DFT results

Within HSE06 ΔSCF on r2SCAN+rVV10 geometries, a Ga atom (in C2H6GaO; bonded to O and C, and to 2 O of the surface) of the adsorbed product of the step O-GaMe2* + N2O → O-GaMe(OMe)* + N2 (earlier: GaMe3 binds at O-H and loses Me as CH4) on hydroxylated (010) face of beta-Ga2O3 bearing 5.8 terminal and 5.8 bridging OH groups per square nanometer (adsorbed at a surface density of 0.73 × 10¹⁴ per cm²) (remark: not checked against measurements; the product may have lower forms) is found to have a Ga 2p3/2 core-level shift (CLS) from gallium coordinated to 3 C in an isolated GaMe3 molecule of 0.00 eV.